r2SCAN gives Sn on Hf's site next to a vacancy of O in monoclinic HfO2 (space group P21/c) (on the O site with 3 Hf neighbours at a mean 2.08 Å, net spin 1 μB at charge +1 and 0 μB at charge 0) (remark: one charge is never the lowest (negative U); such barriers missed their lab check, and real ones can be far lower) a classical barrier for electron capture at charge state +1 (configuration-coordinate diagram) of 0.51 eV and a Marcus barrier for electron capture in charge state +1 of 0.33 eV.